{"formula": "HfB", "sg": "R-3m", "xc": "r²SCAN", "K_0 [GPa]": 179}
{"formula": "Cs2CdGeSe4", "sg": "Pca21", "xc": "r2SCAN+rVV10", "K_0 [GPa]": 23}
{"formula": "Sc2MgO", "sg": "R-3m", "xc": "r²SCAN", "K_0 [GPa]": 81}
{"formula": "FeMoO3", "sg": "R-3", "xc": "r2SCAN+U", "K_0 [GPa]": 209}
{"formula": "Ge4Te5", "sg": "P-3m1", "xc": "r2SCAN+rVV10", "K_0 [GPa]": 32}
{"formula": "CaCeAs2", "sg": "R-3m", "xc": "r²SCAN", "K_0 [GPa]": 62}
{"formula": "BiInSi2Te6", "sg": "P312", "xc": "r2SCAN+rVV10", "K_0 [GPa]": 24}
{"formula": "BaTb2S4", "sg": "Pnma", "xc": "r2SCAN+rVV10", "K_0 [GPa]": 65}
{"formula": "CaBe2Ge2", "sg": "P4/nmm", "xc": "r²SCAN", "K_0 [GPa]": 79}
{"formula": "Mg3Rh4Al", "sg": "I41/amd", "xc": "r²SCAN", "K_0 [GPa]": 147}
{"formula": "LiBO2", "sg": "Pna21", "xc": "r²SCAN", "K_0 [GPa]": 169}